DFT results

PET-OMAD-S (machine-learned potential) run on monoclinic Pb3 Se2 Sn2 Te3 in C2/m finished: lowest optical phonon at the zone centre (negative if imaginary) = 33.83 cm⁻¹